compound	symmetry	system	theory	remark	highest zone-center phonon [cm-1]
NbMoS2Se2	P-6m2	-	GFN1-xTB (tight binding)	doubtful: it relaxed to a cell whose proportions differ from the given one's by over 8%; without LO-TO splitting	340
LaRh2Zn3	P6/mmm	+2% uniaxial strain parallel to [1-100]	HSE06	without LO-TO splitting	236
EuTi2Ir2	I4/mmm	-	PET-OMat-S (machine-learned potential)	without LO-TO splitting	291
NaCa3Zn2	P4mm	-	PET-OMat-S (machine-learned potential)	without LO-TO splitting	162
SrMg2Bi2	I4/mmm	-2% (001) biaxial strain	PBEsol	without LO-TO splitting	256
La2Ni3Ge	P-6m2	+1% biaxial strain in the (0001) plane	MACE-MPA-0 (machine-learned potential)	without LO-TO splitting	199
Ti3Cu	Pm-3n	-	PET-OMAD-S (machine-learned potential)	without LO-TO splitting	265
Ca2Co3Ag	R-3m	-	PBEsol	without LO-TO splitting	238